DFT results

hybrid DFT (HSE06) predicts that Ba2SiOSe3 (P2_1/m, #11) has an average volume per atom of 31 Å^3/atom.
rev-vdW-DF2 predicts that ScICl (P1, #1) ((001) biaxial strain, ε = -1.5%) has an average volume per atom of 28 Å^3/atom.
DFT (LDA) predicts that ZrAgGa (P-62m, #189) has an average volume per atom of 18 Å^3/atom.
DFT (r2SCAN) gives Zr5Al2C2N (R-3m, #166) an average volume per atom of 16 Å^3/atom.